r²SCAN gives Y2GeS5 (P21/c) a theoretical energy gap of 2.28 eV.
r²SCAN+rVV10 predicts that Ra2NpS4 (Pbam) has a theoretical energy gap of 1.01 eV.